compound  system  functional  remark  quadrupole coupling C_Q of ¹⁷O [MHz]
low-density amorphous InGaZnO4 (5.24 g/cm³)  O atom (bonded to 2 In and 1 Ga; 3.48 Å from the defect) at interstitial H (charge -1; as H on metal; nearest metals Zn at 1.6 Å, Zn at 1.7 Å, Ga at 3.0 Å, In at 3.1 Å and Zn at 3.1 Å)  HSE06 on r2SCAN geometries  such values missed their lab check; a learned potential made the glass; usually not the lowest form at this charge; includes a lasting rearrangement of the glass  5.13